Simulation summary

compound & symmetry & theory & remark & result \\
\hline
sodium hydrogen sulfide & #26 & GGA-PBEsol & doubtful & hole mass (harmonic mean over directions) 1.665 m_e \\
Ni$_{3}$Pt$_{4}$Cu & #123 & r2SCAN+rVV10 & - & density of states within about 0.2 eV of the Fermi level 0.855 states/eV per atom; spin polarisation near the Fermi level -57.60 %; largest spin moment on one atom 1.004 μB \\